Task: estimate the rev-vdW-DF2 result for the surface reaction PF3_ads → PF2_ads + F_ads on tetragonal MoSi2(110) terminated by both Mo and Si atoms.
Answer: stretched P-F bond length in the TS geometry (bond breaking) 2.05 Å, TS imaginary mode frequency with a frozen slab (absolute value) 195 cm-1, total net Bader charge of the adsorbed species in the TS geometry -0.75 e and zero-point energy correction to the forward activation energy -0.04 eV